DFT results

1. MoZrCN in #156: GGA-PBEsol DOS within ~0.2 eV of EF 0.686 states/eV per atom, mean carrier speed at the Fermi energy 3.276 10⁵ m/s
2. MoNb4C2N3 in R-3m, at 5 GPa: vdW-DF-cx (remark: doubtful: the k-mesh, or the interpolation on it, may be too coarse) DOS within ~0.2 eV of EF 0.493 states/eV per atom
3. Zr4CN3 in #166, +2.4% biaxial strain in the (0001) plane: GGA-PBEsol DOS within ~0.2 eV of EF 0.310 states/eV per atom, E_strain 20.34 meV per atom, average in-plane normal stress (+ tensile, − compressive) 11.17 GPa
4. rock-salt TiN in #225, +1.5% uniaxial strain along [111]: optB88-vdW DOS within ~0.2 eV of EF 0.437 states/eV per atom, mean carrier speed at the Fermi energy 6.793 10⁵ m/s
5. CuIr in #187, on the lattice of CoCu: GGA-PBEsol DOS within ~0.2 eV of EF 0.864 states/eV per atom, mean carrier speed at the Fermi energy 4.207 10⁵ m/s
6. Sn2Cd2STe3 in #47, on the lattice of Ge2Sn2STe3: GGA-PBEsol DOS within ~0.2 eV of EF 0.223 states/eV per atom
7. AuCu3-type In3Y in #221: LDA (remark: doubtful) DOS within ~0.2 eV of EF 0.474 states/eV per atom, mean carrier speed at the Fermi energy 6.378 10⁵ m/s
8. AlCuAgPt in #47, -1% uniaxial strain along [010]: r²SCAN DOS within ~0.2 eV of EF 0.350 states/eV per atom, mean carrier speed at the Fermi energy 7.687 10⁵ m/s, E_strain 0.328 meV per atom, σ_uniaxial (tensile > 0) -0.468 GPa
9. VSSe, isolated sheet, on the lattice of MoSSe: GGA-PBEsol DOS within ~0.2 eV of EF 0.495 states/eV per atom, spin polarisation near the Fermi level -9.54 %, max. atomic spin moment ms 0.723 μB
10. CoPbH3 in Cmcm, at 3 GPa: r²SCAN DOS within ~0.2 eV of EF 0.412 states/eV per atom
11. antiperovskite Sc3InN in Pm-3m, -3% biaxial strain in the (001) plane: GGA-PBEsol DOS within ~0.2 eV of EF 0.439 states/eV per atom, E_strain 27.97 meV per atom, average in-plane normal stress (+ tensile, − compressive) -9.215 GPa
12. HfZrSe3Te, sheet, +0.5% biaxial strain in its plane: RPBE (remark: doubtful) DOS within ~0.2 eV of EF 0.114 states/eV per atom
13. PbAgLa2Sb4 in #115: LDA DOS within ~0.2 eV of EF 0.354 states/eV per atom
14. AgYLiP2 in #47, +1% uniaxial strain along [010]: GGA-PBEsol DOS within ~0.2 eV of EF 0.375 states/eV per atom, E_strain 0.574 meV per atom, σ_uniaxial (tensile > 0) 1.335 GPa
15. FeB-type TiSi, +3% uniaxial strain along [010], other dimensions held: GGA-PBE (remark: doubtful) DOS within ~0.2 eV of EF 0.316 states/eV per atom
16. TaGe in #166: LDA DOS within ~0.2 eV of EF 0.736 states/eV per atom, mean carrier speed at the Fermi energy 4.931 10⁵ m/s
17. V2SeTe in P-6m2: GGA-PBEsol (remark: not the ground state) DOS within ~0.2 eV of EF 0.721 states/eV per atom, mean carrier speed at the Fermi energy 1.823 10⁵ m/s, spin polarisation near the Fermi level 41.49 %, max. atomic spin moment ms 1.811 μB
18. La in #139: AM05+SOC DOS within ~0.2 eV of EF 1.922 states/eV per atom, mean carrier speed at the Fermi energy 4.036 10⁵ m/s
19. Ga2TeS in #166, +1% biaxial strain in the (10-10) plane: revTPSS DOS within ~0.2 eV of EF 0.445 states/eV per atom, mean carrier speed at the Fermi energy 8.082 10⁵ m/s
20. Si5C3Ge2 in #160, +0.5% biaxial strain in the (0001) plane: LDA DOS within ~0.2 eV of EF 0.224 states/eV per atom
21. Fe2LiNaP2 in #99, +1% biaxial strain in the (001) plane: GGA-PBE DOS within ~0.2 eV of EF 0.431 states/eV per atom
22. Ge2BiInTe5 in R3m, at 3 GPa: rev-vdW-DF2 DOS within ~0.2 eV of EF 0.276 states/eV per atom
23. NiPd3Co4 in #38: LAK DOS within ~0.2 eV of EF 0.742 states/eV per atom, spin polarisation near the Fermi level -68.26 %, max. atomic spin moment ms 2.090 μB
24. NiCoSi4 in #123, -2% uniaxial strain along [001]: GGA-PBEsol DOS within ~0.2 eV of EF 0.184 states/eV per atom